Calculated properties

When scandium(III) selenide in Immm, orthorhombic is calculated with PBEsol on HSE06 bands+SOC, the mean mobility of electrons over crystal directions at 300 K is 87.47 cm²/(V s), the electron mobility along the stress direction at 300 K is 37.53 cm²/(V s), the average electron mobility perpendicular to the stress at 300 K is 112.5 cm²/(V s), the p-type carrier mobility at 300 K (orientational average) is 158.0 cm²/(V s), the μh along the stress axis at 300 K is 138.9 cm²/(V s) and the mean hole mobility transverse to the applied stress at 300 K is 167.6 cm²/(V s).
When MgZnSSe in R3m, rhombohedral is calculated with PBEsol on HSE06 bands+SOC (remark: doubtful), the mean mobility of electrons over crystal directions at 300 K is 423.4 cm²/(V s), the basal-plane electron mobility at 300 K is 443.6 cm²/(V s), the electron mobility along the c axis at 300 K is 383.0 cm²/(V s), the electron mobility at 300 K averaged over directions in the strained plane is 413.3 cm²/(V s), the cross-plane electron mobility (normal to the strained plane, 300 K) is 443.6 cm²/(V s) and the p-type carrier mobility at 300 K (orientational average) is 49.01 cm²/(V s).
When 2H-silicon carbide in P6₃mc, hexagonal (under uniaxial strain of +2.4% in the [1-100] direction) is calculated with PBEsol on HSE06 bands+SOC, the mean mobility of electrons over crystal directions at 300 K is 1615 cm²/(V s), the electron mobility along the stress direction at 300 K is 1304 cm²/(V s), the average electron mobility perpendicular to the stress at 300 K is 1770 cm²/(V s), the p-type carrier mobility at 300 K (orientational average) is 312.9 cm²/(V s), the μh along the stress axis at 300 K is 103.2 cm²/(V s) and the mean hole mobility transverse to the applied stress at 300 K is 417.6 cm²/(V s). In the lab, SiC (4H) shows an electron mobility of 1000 cm²/(V s) (n-type, approximate). In the lab, unstrained SiC (4H, P63mc) shows a hole mobility of 120 cm²/(V s) (300 K, maximum).
We ran PBEsol on HSE06 bands+SOC on ordered Cd₀.₅Zn₀.₅Se in P-4m2, tetragonal (-1% (001) biaxial strain) and found that its mean mobility of electrons over crystal directions at 300 K is 731.7 cm²/(V s), its electron mobility at 300 K averaged over directions in the strained plane is 731.1 cm²/(V s), its cross-plane electron mobility (normal to the strained plane, 300 K) is 732.9 cm²/(V s), its p-type carrier mobility at 300 K (orientational average) is 77.72 cm²/(V s), its μh (strain-plane average, 300 K) is 88.44 cm²/(V s) and its hole mobility μ⊥ at 300 K (perpendicular to the strain plane) is 56.27 cm²/(V s).
When BeZnTe₂ in P-4m2, tetragonal (under uniaxial strain of +1.5% in the [001] direction) is calculated with PBEsol on HSE06 bands+SOC, the mean mobility of electrons over crystal directions at 300 K is 252.9 cm²/(V s), the electron mobility along the stress direction at 300 K is 328.2 cm²/(V s), the average electron mobility perpendicular to the stress at 300 K is 215.3 cm²/(V s), the p-type carrier mobility at 300 K (orientational average) is 273.0 cm²/(V s), the μh along the stress axis at 300 K is 223.8 cm²/(V s) and the mean hole mobility transverse to the applied stress at 300 K is 297.6 cm²/(V s).
We ran PBEsol on HSE06 bands+SOC on ordered Ge₀.₂₅Si₀.₇₅ in Cmcm, orthorhombic (remark: doubtful) and found that its mean mobility of electrons over crystal directions at 300 K is 896.5 cm²/(V s), its electron mobility at 300 K averaged over directions in the strained plane is 883.0 cm²/(V s), its cross-plane electron mobility (normal to the strained plane, 300 K) is 923.5 cm²/(V s), its p-type carrier mobility at 300 K (orientational average) is 968.3 cm²/(V s), its μh (strain-plane average, 300 K) is 931.7 cm²/(V s) and its hole mobility μ⊥ at 300 K (perpendicular to the strain plane) is 1041 cm²/(V s).
When wurtzite cadmium sulphide (+1.5% (11-20) biaxial strain) is calculated with PBEsol on HSE06 bands+SOC, the mean mobility of electrons over crystal directions at 300 K is 379.6 cm²/(V s), the electron mobility at 300 K averaged over directions in the strained plane is 385.1 cm²/(V s), the cross-plane electron mobility (normal to the strained plane, 300 K) is 368.4 cm²/(V s), the p-type carrier mobility at 300 K (orientational average) is 33.10 cm²/(V s), the μh (strain-plane average, 300 K) is 18.56 cm²/(V s) and the hole mobility μ⊥ at 300 K (perpendicular to the strain plane) is 62.19 cm²/(V s). In experiments on unstrained CdS (P63mc), the electron mobility is 0.034 m²/(V s), or 340 cm²/(V s) (300 K, pure) and the hole mobility is 0.005 m²/(V s) (300 K, pure).
We ran PBEsol on HSE06 bands+SOC on silicon monotelluride in Cmc2₁, orthorhombic and found that its mean mobility of electrons over crystal directions at 300 K is 349.5 cm²/(V s), its electron mobility at 300 K averaged over directions in the strained plane is 355.2 cm²/(V s), its cross-plane electron mobility (normal to the strained plane, 300 K) is 338.0 cm²/(V s), its p-type carrier mobility at 300 K (orientational average) is 26.70 cm²/(V s), its μh (strain-plane average, 300 K) is 28.82 cm²/(V s) and its hole mobility μ⊥ at 300 K (perpendicular to the strain plane) is 22.45 cm²/(V s).
When boron monoselenide in R-3m, rhombohedral (at 1.5 GPa) is calculated with PBEsol on HSE06 bands+SOC, the mean mobility of electrons over crystal directions at 300 K is 529.4 cm²/(V s), the basal-plane electron mobility at 300 K is 564.5 cm²/(V s), the electron mobility along the c axis at 300 K is 459.3 cm²/(V s) and the mobility of holes parallel to the basal plane at T = 300 K is 312.6 cm²/(V s).
When KGeP in P3m1, trigonal is calculated with PBEsol on HSE06 bands+SOC, the mean mobility of electrons over crystal directions at 300 K is 184.5 cm²/(V s), the basal-plane electron mobility at 300 K is 224.5 cm²/(V s), the electron mobility along the c axis at 300 K is 104.4 cm²/(V s), the p-type carrier mobility at 300 K (orientational average) is 69.48 cm²/(V s), the mobility of holes parallel to the basal plane at T = 300 K is 20.57 cm²/(V s) and the out-of-plane (c-axis) hole mobility at 300 K is 167.3 cm²/(V s).
We ran PBEsol on HSE06 bands+SOC on KLiCdS₂ in P3m1, trigonal and found that its mean mobility of electrons over crystal directions at 300 K is 126.9 cm²/(V s), its basal-plane electron mobility at 300 K is 141.8 cm²/(V s) and its electron mobility along the c axis at 300 K is 97.12 cm²/(V s).
We ran PBEsol on HSE06 bands+SOC on MgZn₂O₃ in I-4m2, tetragonal (at 5 GPa) and found that its mean mobility of electrons over crystal directions at 300 K is 219.8 cm²/(V s), its basal-plane electron mobility at 300 K is 222.4 cm²/(V s) and its electron mobility along the c axis at 300 K is 214.5 cm²/(V s).
We ran PBEsol on HSE06 bands+SOC on wurtzite zinc telluride in P6₃mc, hexagonal (+2.4% (0001) biaxial strain) and found that its mean mobility of electrons over crystal directions at 300 K is 574.1 cm²/(V s), its electron mobility at 300 K averaged over directions in the strained plane is 608.7 cm²/(V s), its cross-plane electron mobility (normal to the strained plane, 300 K) is 504.8 cm²/(V s), its p-type carrier mobility at 300 K (orientational average) is 116.3 cm²/(V s), its μh (strain-plane average, 300 K) is 82.10 cm²/(V s) and its hole mobility μ⊥ at 300 K (perpendicular to the strain plane) is 184.6 cm²/(V s). In the lab, unstrained ZnTe (zinc blende, F-43m) shows a hole mobility of 100 cm²/(V s) (approximate). In the lab, unstrained ZnTe (zincblende, F-43m) shows an electron mobility of 340 cm²/(V s) (300 K, intrinsic).
When ordered Si₀.₅Ge₀.₅ in Fmmm, orthorhombic is calculated with PBEsol on HSE06 bands+SOC, the mean mobility of electrons over crystal directions at 300 K is 5795 cm²/(V s), the electron mobility at 300 K averaged over directions in the strained plane is 4954 cm²/(V s), the cross-plane electron mobility (normal to the strained plane, 300 K) is 7476 cm²/(V s), the p-type carrier mobility at 300 K (orientational average) is 1693 cm²/(V s), the μh (strain-plane average, 300 K) is 1446 cm²/(V s) and the hole mobility μ⊥ at 300 K (perpendicular to the strain plane) is 2187 cm²/(V s).
We ran PBEsol on HSE06 bands+SOC on half-Heusler HfPdSn (+2.4% (111) biaxial strain) and found that its mean mobility of electrons over crystal directions at 300 K is 191.3 cm²/(V s), its electron mobility at 300 K averaged over directions in the strained plane is 203.8 cm²/(V s), its cross-plane electron mobility (normal to the strained plane, 300 K) is 166.3 cm²/(V s), its p-type carrier mobility at 300 K (orientational average) is 217.6 cm²/(V s), its μh (strain-plane average, 300 K) is 130.2 cm²/(V s) and its hole mobility μ⊥ at 300 K (perpendicular to the strain plane) is 392.5 cm²/(V s).
When Na2Mg2AsSb in P4mm is calculated with PBEsol on HSE06 bands+SOC, the mean mobility of electrons over crystal directions at 300 K is 244.0 cm²/(V s), the basal-plane electron mobility at 300 K is 257.6 cm²/(V s), the electron mobility along the c axis at 300 K is 216.9 cm²/(V s), the p-type carrier mobility at 300 K (orientational average) is 52.80 cm²/(V s), the mobility of holes parallel to the basal plane at T = 300 K is 68.89 cm²/(V s) and the out-of-plane (c-axis) hole mobility at 300 K is 20.61 cm²/(V s).
We ran PBEsol on HSE06 bands+SOC on LiYRhSb in F-43m, cubic and found that its mean mobility of electrons over crystal directions at 300 K is 143.8 cm²/(V s) and its p-type carrier mobility at 300 K (orientational average) is 202.0 cm²/(V s).
We ran PBEsol on HSE06 bands+SOC on LiBiS₂ in R-3m, rhombohedral (-1.5% (0001) biaxial strain) and found that its mean mobility of electrons over crystal directions at 300 K is 72.75 cm²/(V s), its electron mobility at 300 K averaged over directions in the strained plane is 96.47 cm²/(V s), its cross-plane electron mobility (normal to the strained plane, 300 K) is 25.30 cm²/(V s), its p-type carrier mobility at 300 K (orientational average) is 27.09 cm²/(V s), its μh (strain-plane average, 300 K) is 20.06 cm²/(V s) and its hole mobility μ⊥ at 300 K (perpendicular to the strain plane) is 41.14 cm²/(V s).
When SnSi3 in P-4m2 (+1.5% uniaxial strain along [100]) is calculated with PBEsol on HSE06 bands+SOC (remark: doubtful), the mean mobility of electrons over crystal directions at 300 K is 1291 cm²/(V s), the electron mobility along the stress direction at 300 K is 1032 cm²/(V s), the average electron mobility perpendicular to the stress at 300 K is 1421 cm²/(V s), the p-type carrier mobility at 300 K (orientational average) is 2359 cm²/(V s), the μh along the stress axis at 300 K is 483.8 cm²/(V s) and the mean hole mobility transverse to the applied stress at 300 K is 3296 cm²/(V s).
When HfSiC2 in P3m1 (-0.5% uniaxial strain along [0001]) is calculated with PBEsol on HSE06 bands+SOC (remark: doubtful), the mean mobility of electrons over crystal directions at 300 K is 622.4 cm²/(V s) and the average electron mobility perpendicular to the stress at 300 K is 862.6 cm²/(V s).
We ran PBEsol on HSE06 bands+SOC on ScIn2AlN4 in R-3m and found that its mean mobility of electrons over crystal directions at 300 K is 200.8 cm²/(V s), its basal-plane electron mobility at 300 K is 196.9 cm²/(V s), its electron mobility along the c axis at 300 K is 208.4 cm²/(V s), its electron mobility at 300 K averaged over directions in the strained plane is 196.9 cm²/(V s) and its cross-plane electron mobility (normal to the strained plane, 300 K) is 208.4 cm²/(V s).
We ran PBEsol on HSE06 bands+SOC on ZnGeS₂ in R3m, rhombohedral and found that its mean mobility of electrons over crystal directions at 300 K is 39.92 cm²/(V s), its basal-plane electron mobility at 300 K is 34.55 cm²/(V s) and its electron mobility along the c axis at 300 K is 50.64 cm²/(V s).
When Sc2Se2Te in Immm (at 2 GPa) is calculated with PBEsol on HSE06 bands+SOC, the mean mobility of electrons over crystal directions at 300 K is 63.67 cm²/(V s) and the p-type carrier mobility at 300 K (orientational average) is 253.6 cm²/(V s).
We ran PBEsol on HSE06 bands+SOC on SrMgTe₂ in R-3m, rhombohedral and found that its mean mobility of electrons over crystal directions at 300 K is 74.94 cm²/(V s), its basal-plane electron mobility at 300 K is 62.53 cm²/(V s), its electron mobility along the c axis at 300 K is 99.75 cm²/(V s), its p-type carrier mobility at 300 K (orientational average) is 57.49 cm²/(V s), its mobility of holes parallel to the basal plane at T = 300 K is 41.05 cm²/(V s) and its out-of-plane (c-axis) hole mobility at 300 K is 90.38 cm²/(V s).
We ran PBEsol on HSE06 bands+SOC on ordered AlP₀.₅As₀.₅ in P-4m2, tetragonal and found that its mean mobility of electrons over crystal directions at 300 K is 670.0 cm²/(V s), its basal-plane electron mobility at 300 K is 559.7 cm²/(V s), its electron mobility along the c axis at 300 K is 890.6 cm²/(V s), its electron mobility along the stress direction at 300 K is 890.6 cm²/(V s), its average electron mobility perpendicular to the stress at 300 K is 559.7 cm²/(V s) and its p-type carrier mobility at 300 K (orientational average) is 160.4 cm²/(V s).
When ScIn2GaN4 in R3m is calculated with PBEsol on HSE06 bands+SOC, the mean mobility of electrons over crystal directions at 300 K is 1055 cm²/(V s), the basal-plane electron mobility at 300 K is 1012 cm²/(V s), the electron mobility along the c axis at 300 K is 1141 cm²/(V s), the p-type carrier mobility at 300 K (orientational average) is 42.39 cm²/(V s), the mobility of holes parallel to the basal plane at T = 300 K is 47.30 cm²/(V s) and the out-of-plane (c-axis) hole mobility at 300 K is 32.57 cm²/(V s).
When magnesium germanium nitride in I-42d, tetragonal is calculated with PBEsol on HSE06 bands+SOC, the mean mobility of electrons over crystal directions at 300 K is 781.3 cm²/(V s), the basal-plane electron mobility at 300 K is 782.0 cm²/(V s), the electron mobility along the c axis at 300 K is 779.9 cm²/(V s), the electron mobility at 300 K averaged over directions in the strained plane is 781.0 cm²/(V s), the cross-plane electron mobility (normal to the strained plane, 300 K) is 782.0 cm²/(V s) and the p-type carrier mobility at 300 K (orientational average) is 55.70 cm²/(V s).
We ran PBEsol on HSE06 bands+SOC on Al2CS in P-4m2 (+4.5% shear strain between [001] and [110]) and found that its mean mobility of electrons over crystal directions at 300 K is 778.8 cm²/(V s) and its p-type carrier mobility at 300 K (orientational average) is 157.9 cm²/(V s).
When MgSrZn₂O₄ in I-42m, tetragonal is calculated with PBEsol on HSE06 bands+SOC, the mean mobility of electrons over crystal directions at 300 K is 146.5 cm²/(V s), the basal-plane electron mobility at 300 K is 160.6 cm²/(V s) and the electron mobility along the c axis at 300 K is 118.3 cm²/(V s).
When ZnHfN2 in P3m1 (+4.5% uniaxial strain along [0001]) is calculated with PBEsol on HSE06 bands+SOC, the mean mobility of electrons over crystal directions at 300 K is 19.17 cm²/(V s), the electron mobility along the stress direction at 300 K is 12.48 cm²/(V s), the average electron mobility perpendicular to the stress at 300 K is 22.51 cm²/(V s), the p-type carrier mobility at 300 K (orientational average) is 105.2 cm²/(V s), the μh along the stress axis at 300 K is 46.92 cm²/(V s) and the mean hole mobility transverse to the applied stress at 300 K is 134.4 cm²/(V s).
We ran PBEsol on HSE06 bands+SOC on B₂CTe in I-42d, tetragonal and found that its mean mobility of electrons over crystal directions at 300 K is 739.0 cm²/(V s), its basal-plane electron mobility at 300 K is 1033 cm²/(V s), its electron mobility along the c axis at 300 K is 150.1 cm²/(V s), its p-type carrier mobility at 300 K (orientational average) is 606.8 cm²/(V s), its mobility of holes parallel to the basal plane at T = 300 K is 618.3 cm²/(V s) and its out-of-plane (c-axis) hole mobility at 300 K is 583.8 cm²/(V s).
We ran PBEsol on HSE06 bands+SOC on MgZnS2 in R3m (-1.5% biaxial strain in the (0001) plane) and found that its mean mobility of electrons over crystal directions at 300 K is 329.6 cm²/(V s), its electron mobility at 300 K averaged over directions in the strained plane is 332.0 cm²/(V s), its cross-plane electron mobility (normal to the strained plane, 300 K) is 324.6 cm²/(V s), its p-type carrier mobility at 300 K (orientational average) is 25.13 cm²/(V s), its μh (strain-plane average, 300 K) is 33.65 cm²/(V s) and its hole mobility μ⊥ at 300 K (perpendicular to the strain plane) is 8.094 cm²/(V s).